First-principles data

compound, system, functional, remark, "Et − Ev (+1/-1), a-InGaZn4O7 [eV]"
Hf-site Ga near the a-HfO2/a-InGaZn4O7 interface, "site in the amorphous HfO2 film, 1.0 Å off interface 1, CN = 7 (O)", TASK, one site in one model; the glass itself may hold the carrier; includes a wider rearrangement of the stack; involves a charge at which the stack's own anions bond to each other; not converged with the cell's size; the same calculation in HSE06 missed its lab check, 0.45